formula & case & functional & new As-Ge bond length in the product [angstrom] & new H-Sn bond length in the product [angstrom] \\
\hline
clean Ge(001)-2x1 & reaction AsH2C(CH3)3(g) → AsHC(CH3)3* + H* (dissociative adsorption; AsHC(CH3)3 goes to the Ge atom and H to the Sn atom) at the two atoms of one dimer (bare Ge and bare Sn), in-plane supercell area 2.56 nm² & r²SCAN+rVV10 & 2.45 & 1.72 \\